compound; space group; case; method; result
TiW4; R-3m; on the lattice of TiTa4; TM; density of states N(E) averaged over approximately E_F ± 0.2 eV 0.623 states/eV per atom
orthorhombic ScIrGa2; No. 63; -; HSE06; "density of states N(E) averaged over approximately E_F ± 0.2 eV 0.457 states/eV per atom; VRH shear modulus G 39.49 GPa; polycrystalline Young's modulus (Hill) 107.2 GPa; VRH Poisson's ratio 0.358; v_L (polycrystal) 4.384 km s⁻¹; speed of sound (shear waves, polycrystal) 2.063 km s⁻¹"
cubic TiNb2Mo; No. 225; -; HSE06; "density of states N(E) averaged over approximately E_F ± 0.2 eV 1.224 states/eV per atom; mean carrier speed at the Fermi energy 5.604 10⁵ m/s"
hexagonal HfZrCSb; No. 187; -; PBEsol; "density of states N(E) averaged over approximately E_F ± 0.2 eV 0.473 states/eV per atom; VRH shear modulus G 66.64 GPa; polycrystalline Young's modulus (Hill) 174.1 GPa; single-crystal elastic constant C11 200.4 GPa; single-crystal elastic constant C12 122.7 GPa; single-crystal elastic constant C13 113.3 GPa"